r2SCAN+U predicts that a (10-10)-oriented BaSrVF$_6$ surface (space group P-31c) (top layer Sr (out of SrVF$_2$), then 2 F, VF$_2$ (out of SrVF$_2$) and 2 F) has an E$_{surf}$ of 0.7 J/m^2.

r²SCAN gives a (71-1)-oriented Al$_4$TiO$_8$ surface (space group C2/m) (top layer AlO$_2$ (out of Al$_4$TiO$_8$), then Al$_3$TiO$_6$ (out of Al$_4$TiO$_8$) and Al$_4$TiO$_8$) an E$_{surf}$ of 1.9 J/m^2.

r²SCAN predicts that the (121) face of CaSnO$_3$ (calcium metastannate) (space group Imma) (top layer 2 O, then O) has an E$_{surf}$ of 1.4 J/m^2.

r²SCAN gives a (010)-oriented Ba$_4$In$_6$O$_{13}$ surface (space group Iba2) (top layer InO, then O) an E$_{surf}$ of 1.1 J/m^2.

r2SCAN+rVV10 gives a (010)-oriented C$_{12}$H$_6$KN$_4$O$_2$S surface (space group P2$_1$/m) (top layer O, then KC$_{12}$N$_4$H$_6$S) an E$_{surf}$ of 0.2 J/m^2.

r²SCAN predicts that the (11-20) surface of Sc4Ni2IrCu (space group R-3m) (ending in Sc4Ni2IrCu over Sc4Ni2IrCu) has an E$_{surf}$ of 1.5 J/m^2.

r²SCAN gives the (010) surface of CaRhSn2 (space group Cmcm) (ending in Ca over 2 Sn) an E$_{surf}$ of 0.7 J/m^2.

r2SCAN+rVV10 gives a (010)-oriented Ca$_2$Zn$_2$Bi$_3$ surface (space group C2/m) (top layer Ca$_2$Zn$_2$Bi$_3$, then Ca$_2$Zn$_2$Bi$_3$) an E$_{surf}$ of 0.7 J/m^2.

r²SCAN gives a (011)-oriented IrIn$_3$ surface (space group Pnma) (top layer In, then Ir) an E$_{surf}$ of 0.9 J/m^2.

r²SCAN gives a (001)-oriented La$_5$Rh$_4$ surface (space group Pnma) (top layer 2 La, then 2 La and Rh) an E$_{surf}$ of 0.9 J/m^2.

r²SCAN gives the (010) surface of Ba8Ca2Mg (space group C2/m) (ending in Ba8Ca2Mg over Ba8Ca2Mg) an E$_{surf}$ of 0.3 J/m^2.

r²SCAN gives a (001)-oriented AgZn$_2$GaS$_4$ surface (space group I-42m) (top layer a half-occupied layer of Zn, then 2 S) an E$_{surf}$ of 0.6 J/m^2.

r²SCAN gives a (110)-oriented Cr$_3$Ga surface (space group Pm-3n) (top layer a half-occupied layer of Ga, then 2 Cr) an E$_{surf}$ of 1.9 J/m^2.

r²SCAN gives a (110)-oriented Sr$_2$Pt$_2$In surface (space group C2/c) (top layer a half-occupied layer of Sr, then Pt) an E$_{surf}$ of 0.8 J/m^2.

r2SCAN+rVV10 gives the (010) surface of BaPd2Se4 (space group P21/m) (ending in half a plane of PdSe2 over BaPdSe2) an E$_{surf}$ of 0.8 J/m^2.

r²SCAN gives the (10-1) face of YP$_3$O$_9$ (yttrium polyphosphate) (space group P2$_1$/m) (top layer 2 O, then 2 O) an E$_{surf}$ of 0.9 J/m^2.

r²SCAN predicts that a (100)-oriented Pd$_3$As surface (space group I-4) (top layer Pd, then As) has an E$_{surf}$ of 1.2 J/m^2.

r²SCAN gives the (001) surface of Nd2Ni2Al (space group Immm) (ending in Nd over Ni2Al) an E$_{surf}$ of 1.0 J/m^2.

r2SCAN+rVV10 gives a (010)-oriented ordered Cd$_{0.5}$Zn$_{0.5}$Te$_{0.5}$Se$_{0.5}$ surface (space group Cc) (top layer CdTe, then ZnSe) an E$_{surf}$ of 0.4 J/m^2.

r²SCAN gives the (100) surface of SrPdGe2Si (space group I4mm) (ending in SrPdGe2Si over SrPdGe2Si) an E$_{surf}$ of 0.8 J/m^2.

r²SCAN gives the (010) surface of HfTi3O8 (space group P-1) (ending in O over O, O, O and Hf) an E$_{surf}$ of 1.0 J/m^2.

r²SCAN predicts that a (100)-oriented Cu$_2$Ru$_3$O$_8$ surface (space group C2/m) (top layer Cu, then 3 O) has an E$_{surf}$ of 0.4 J/m^2.

r²SCAN predicts that the (100) surface of CrB4 (space group Pnnm) (ending in half a plane of Cr over B) has an E$_{surf}$ of 4.0 J/m^2.

r²SCAN gives a (001)-oriented MgAl$_2$ surface (space group I4$_1$/amd) (top layer MgAl, then 2 Al) an E$_{surf}$ of 0.8 J/m^2.